[r2SCAN+U] tetragonal VPbO3: electrons per atom (filled shells, O 2p) = 4.9, band centre from the valence band top (filled shells, O 2p) = -3.93 eV